| Formula | Symmetry | System | Theory | Remark | Result |
|---|---|---|---|---|---|
| AgCuHgGeS4 | I-4, No. 82 | - | DFT-r2SCAN | - | computed minimum direct energy gap 0.28 eV; computed Eg (with SOC) 0.25 eV |
| MoRu3 | P-6m2, No. 187 | dilute Mn solute | DFT-r2SCAN | it replaces Mo; with a chemical potential of 0.0 eV for the replaced atom | ΔH_sol (elemental solute reference) -0.18 eV |
| Ba2InO3F | P4/nmm, No. 129 | K substitutional on Ba, direct coordinates 0.25 0.25 0.38, Wyckoff symbol 2c | r2SCAN with HSE06 band edges | further charges may be stable | (0/1−) thermodynamic transition level above the valence band edge 0.44 eV; (0/1−) thermodynamic transition level below the conduction band edge 3.18 eV |
| ZrNBr | R-3m | C on N's site, in the growth that favours it most | r2SCAN+rVV10 with HSE06 band edges | further charges may be stable | defect formation energy at mid-gap 1.66 eV |